First-principles data

With MACE-MPA-0 (machine-learned potential), we obtain for NbSi7N8O4 (space group P1) (close dopant pair) an interaction energy of the pair (negative for attraction) of -0.486 eV.
With PBEsol, we obtain for HfNb2Fe9 (space group R-3m) a density of states within about 0.4 eV of the Fermi level of 1.225 states/eV per atom, a spin polarisation near the Fermi level of -10.90 % and a largest spin moment on one atom of 1.545 μB.
Calculations on a neutral missing S atom in Cs2Au2SnS4 (space group Fddd) (36-atom host supercell, chemical potentials taken from the elemental phases) with HSE06 (remark: doubtful: it includes the strain energy of another functional's geometry) yield a formation energy of 1.50 eV.
Calculations on ordered Ti2CS0.5Se0.5 (space group P-6m2) with HSE03 yield a density of states within about 0.4 eV of the Fermi level of 0.254 states/eV per atom.
With r²SCAN, we obtain for Mo2Pt4Ni3 (space group C2/m) a density of 15.51 g/cm³, a mean distance to the nearest neighbour of 2.599 Å, a lattice constant a of 8.611 Å, a lattice constant b of 3.788 Å, a lattice constant c of 7.987 Å and a β of the conventional cell of 109.3 °.
Calculations on a B dopant on a Si site (site 3 of 5) in GeSi5 (space group Cc) (1 in every 60 substituted) with HSE06 yield a calculated widest gap near the Fermi level of 1.036 eV and a calculated gap between filled and empty levels of 0.000 eV.
Calculations on a neutral Cu interstitial in monoclinic BaCO3 (space group P21/m) (40-atom cell) with PBEsol yield a net spin moment of the cell of 1 μB and a largest spin moment on one atom of 0.297 μB.
Calculations on the (11-20) surface of UBi2O6 (space group P-3m1) (7.7 Å film) with r2SCAN+D4 yield a calculated band gap of 1.81 eV.
With PBEsol, we obtain for Sn2Pb3Se5S (space group C2/m) a volume of 28.3 Å³ per atom.
Calculations on a (11-20) slab of CaCdPH (space group P63mc) (10.5 Å thick layer) with BEEF-vdW yield a calculated smallest direct gap of 1.489 eV.
With MS-B86bl, we obtain for La substituting for Ba in BaZn2 (space group Imma) (1 in 8) a density of states within about 0.4 eV of the Fermi level of 0.648 states/eV per atom.
With r²SCAN, we obtain for a Sn dopant on a Bi site in MgCu4Bi (space group F-43m) (12.5% Sn-doped) a lattice constant a of 7.138 Å, a mean distance from the doped site to its 16 nearest neighbours of 2.946 Å and a change in volume per atom of -0.969 %.
With PBEsol, we obtain for Mn3Zn2Ga2 (space group C2/m) a magnetic moment of 1.15 μB per atom.
With r²SCAN, we obtain for W3Ta2NbPt6 (space group C2/m) a volume of 15.7 Å³ per atom.
With r2SCAN+SOC, we obtain for PtAg2 (space group P-3m1) a density of states within about 0.2 eV of the Fermi level of 0.357 states/eV per atom and a mean Fermi velocity of 8.533 10⁵ m/s.
Calculations on a (101) slab of HgGa2Po4 (space group I-42m) (5.5 Å thick layer) with HSE06 yield an electron affinity of 3.65 eV.
With r²SCAN, we obtain for a (100) slab of Ni6SnTe2 (space group I4mm) (7.5 Å thick layer) a work function of 4.54 eV.
Calculations on a (101) slab of Zr2Ni2Ag (space group P4/mbm) (8.9 Å thick layer) with PET-OMat-S (machine-learned potential) yield a surface energy of 1.75 J/m².
With HSE06, we obtain for a (101) slab of calcium tungsten oxide (space group I41/a) (4.7 Å thick layer) an electron affinity of 1.79 eV.
Calculations on a Pb dopant on a Nb site in Nb2AlC MAX phase (1 in every 16 substituted) with PBEsol yield a density of states within about 0.4 eV of the Fermi level of 0.392 states/eV per atom.
With HSE06, we obtain for a Mg dopant on a Cd site (site 4 of 6) in Cd6HgSe7 (space group R3m) (1 in every 18 substituted) a lattice constant a of 4.343 Å, a lattice constant c of 74.39 Å, a mean distance from the doped site to its 4 nearest neighbours of 2.591 Å and a change in volume per atom of -0.447 %.
With revPBE0, we obtain for a neutral H interstitial in Na2CaSnBr6 (space group R3) (30-atom cell) a calculated widest gap near the Fermi level of 2.636 eV, a calculated gap between filled and empty levels of 2.102 eV, a net spin moment of the cell of 1 μB and a largest spin moment on one atom of 0.312 μB.
With r2SCAN+rVV10, we obtain for a Cu dopant on an Au site in HfZr2PtAu2Al3 (space group Amm2) (1 in every 8 substituted) a substitution energy of 0.81 eV.
Calculations on Ta substituting for V in Mg3V2O8 (space group Cmce) (1 in 4) with HSE06 yield a calculated widest gap near the Fermi level of 5.170 eV and a calculated gap between filled and empty levels of 5.170 eV. In the lab, undoped Mg3V2O8 (Cmce) shows an optical gap of 3.85 eV (fundamental absorption boundary, optical absorption).
Calculations on a (110) slab of La2YCu3O6 (space group C2/m) (3.6 Å thick layer) with LDA yield an electron affinity of 2.66 eV.
With r²SCAN, we obtain for the (100) surface of MnCo4Ni8 (space group C2/m) (7.8 Å film) a surface energy of 2.67 J/m².
With r2SCAN+D3(BJ)-ATM, we obtain for YPd2Si (space group P63/mmc) a density of states within about 0.2 eV of the Fermi level of 0.426 states/eV per atom.
Calculations on a (11-20) slab of Hf3N (space group P6322) (13.8 Å thick layer) with optPBE-vdW (remark: doubtful: it includes the strain energy of another functional's geometry) yield a surface energy of 2.63 J/m².
Calculations on a (110) slab of RhCoZnSn (space group F-43m) (8.6 Å thick layer) with SevenNet-0 (machine-learned potential) yield a surface energy of 1.18 J/m².
Calculations on a sheet of ZrVSnSe6 (space group Cm) (2 layers) with HSE06+D3(BJ) yield a largest spin moment on one atom of 1.733 μB.
Calculations on a (110) slab of ZrAu2Ga (space group Fm-3m) (4.6 Å thick layer) with HSE06 yield a work function of 4.21 eV.
With PBEsol, we obtain for a Sc dopant on a Pb site in β-lead(IV) oxide (space group P42/mnm) (1 in every 8 substituted) a calculated gap between filled and empty levels of 0.000 eV.